DFT results

crystal  theory  ΔE vs. initial structure [eV]
Si: the Si(001) surface with 3 N and 2 O added, structure f596fa  Ours   (PBEsol)  -0.56